* Sn7Si in P3m1, #156, -0.75% biaxial strain parallel to (10-10): r²SCAN lattice constant c 14.78 Å, density 5.422 g/cm³, mean distance to the nearest neighbour 2.735 Å, shortest distance from Sn to its first shell of neighbours 2.592 Å, longest distance from Sn to its first shell of neighbours 2.846 Å, strain normal to the (10-10) plane 0.436 %
* CdZnO2 in P3m1, #156, -0.75% biaxial strain parallel to (0001): r2SCAN+rVV10 calculated smallest direct gap 0.334 eV
* Ca5Ni14B10 in Fmmm, #69: GGA-PBE calculated gap between filled and empty bands at the mesh's k-points, which can be wider than the band gap (0 if under 0.1 eV) 0.00 eV
* CrTi6C4Al in P-6m2, #187: GGA-PBE net magnetic moment 0.2 μB/atom
* Ge5STe4 in Cm, #8: HSE06@PBE calculated smallest direct gap 0.973 eV
* Fe2Co4InAl in R-3m, #166, +2.4% biaxial strain parallel to (0001): GGA-PBEsol (remark: doubtful) density of states within about 0.2 eV of the Fermi level 0.297 states/eV per atom, spin polarisation near the Fermi level 44.94 %
* B2 MgTl in Pm-3m, #221: GGA-PBEsol density of states within about 0.2 eV of the Fermi level 0.372 states/eV per atom, mean Fermi velocity 13.42 10⁵ m/s, Drude plasma energy (mean over directions) 9.176 eV, resistivity times mean free path, ρλ (mean over directions) 8.481 10⁻¹⁶ Ω m²
* SnSi5C6 in P3m1, #156: HSE06@PBE calculated smallest direct gap 3.539 eV